## rhombohedral Os2CdZn4Ga (space group No. 166), at 4 GPa
PBEsol results
density of states within about 0.2 eV of the Fermi level: 0.382 states/eV per atom

## rhombohedral MgSnO3 (magnesium metastannate) (space group No. 161), at 5 GPa
PET-OMat-S (machine-learned potential) results
enthalpy relative to the R32 structure: -13.76 meV/atom

## cubic NiCu (space group No. 221)
PBEsol results
density: 9.355 g/cm³
mean distance to the nearest neighbour: 2.415 Å
lattice constant a: 2.789 Å
mean distance from the Cu site to its 8 nearest neighbours: 2.415 Å

## monoclinic Co2WCrO8 (space group No. 3)
SevenNet-l3i5 (machine-learned potential) results
bulk modulus: 212 GPa

## cubic Laves phase CaPd2
PBE results
bulk modulus: 94 GPa

## orthorhombic AgAuS (space group No. 63), +0.75% biaxial strain in the (001) plane
PBEsol results
hole mass (harmonic mean over directions): 0.118 m_e

## rhombohedral GdGa2AlO6 (space group No. 146), +1.5% uniaxial strain along [0001], other dimensions held
PBEsol results
largest spin moment on one atom: 6.780 μB
energy relative to the unstrained cell: 1.622 meV/atom
uniaxial stress, positive in tension: 3.807 GPa

## monoclinic Cs4PdNiSb4 (space group No. 12)
PET-OMat-S (machine-learned potential) results
volume: 39.9 Å³ per atom